DFT results

Within DFT (r2SCAN), neutral interstitial N in Ba2MgAu4Si3 (P-4m2) (40-atom supercell) is found to have a density of states within about 0.4 eV of the Fermi energy of 0.359 states/eV per atom.
Within PET-MAD-S 1.6 (machine-learned potential), a neutral missing Nb atom (site 2 of 2) in TiNb (I4/mmm) (32-atom supercell, Ti-rich conditions) is found to have a defect formation enthalpy ΔHf of 2.0 eV.
Within r²SCAN+D3(BJ)-ATM, MgMoF6 (C2/m) is found to have a volume of 13 Å3/atom.
the (11-20) TiPdGe surface (P-6m2) (4.3 Å thick) was studied in DFT (r2SCAN), where its density of states within about 0.2 eV of the Fermi energy equals 0.923 states/eV per atom.
Within DFT (PBEsol), a Pd dopant on a Ni site in SrNi2Zn3 (P6/mmm) (1-in-12 replacement) is found to have a density of states within about 0.4 eV of the Fermi energy of 0.501 states/eV per atom.
LaRu2AlO6 (Pmn21) was studied in DFT (PBEsol), where its Debye temperature ΘD from the average sound velocity equals 478.1 K.
Within r²SCAN+D3(BJ)-ATM, Ta2Ti3C5 (Immm) is found to have a density of states within about 0.2 eV of the Fermi energy of 0.268 states/eV per atom.
Within r²SCAN+rVV10, an Ir dopant on a Co site (next to 5 Si and 3 V) in VCo2Si3 (R3m) (1-in-8 replacement) is found to have a substitution energy E_sub of -0.1 eV.